Calculated properties

Nb3V2Cr (space group Cmmm), +3.6% biaxial strain in the (001) plane, other dimensions held | HSE06 | lowest optical phonon at the zone centre (negative if imaginary) 101.4 cm⁻¹